We ran PBE+D3(BJ) on an isolated sheet of WSSe (R3m) (thickness of 2 layers) and found that its cleavage energy is 0.63 J/m².